DFT results

We ran linear response in PBEsol on Ru2BaB2 in I4/mmm and found that its dimensionless e-ph coupling constant is 0.66.
When RhLaSi in P2_13 (spin-orbit: if heavy) is calculated with linear response in r²SCAN, the dimensionless e-ph coupling constant is 0.32.
When Ag2LiGe in Fm-3m (spin-orbit: if heavy) is calculated with linear response in r²SCAN, the dimensionless e-ph coupling constant is 0.52.
We ran linear response in r²SCAN on InAu2Ag4NbTi2 in P4/mmm and found that its dimensionless e-ph coupling constant is 0.81.
We ran linear response in r²SCAN on In3S4 in C2/m and found that its dimensionless e-ph coupling constant is 0.64.
We ran linear response in r²SCAN on Mo4VGeB2 in I4/mcm and found that its dimensionless e-ph coupling constant is 0.53.
When Ti2Mo2In in I4/mmm is calculated with linear response in r²SCAN, the dimensionless e-ph coupling constant is 0.42.
When rock-salt ZrN in Fm-3m is calculated with linear response in r²SCAN, the dimensionless e-ph coupling constant is 0.84. Experimentally, ZrN (Fm-3m) has an electron–phonon coupling constant of 0.67.
When Zr3O4 in P-4m2 is calculated with linear response in r²SCAN, the dimensionless e-ph coupling constant is 0.46.
When TcMo4GeB2 in I4/mcm is calculated with linear response in r²SCAN, the dimensionless e-ph coupling constant is 1.27.
We ran linear response in r²SCAN on AgCu2Pd4H3 in I4mm and found that its dimensionless e-ph coupling constant is 0.64.
We ran linear response in r²SCAN on ThNd8 in I4/mmm and found that its dimensionless e-ph coupling constant is 1.00.
We ran linear response in r²SCAN on AgGaAl in F-43m (spin-orbit: if heavy) and found that its dimensionless e-ph coupling constant is 0.75.
When ZrGe in Cmcm (spin-orbit: if heavy) is calculated with linear response in r²SCAN, the dimensionless e-ph coupling constant is 0.25.
We ran linear response in r²SCAN on Sc6O5N in P-3m1 and found that its dimensionless e-ph coupling constant is 1.08.
We ran linear response in r²SCAN on In3PdRh2Ge4 in I4/mmm and found that its dimensionless e-ph coupling constant is 0.32.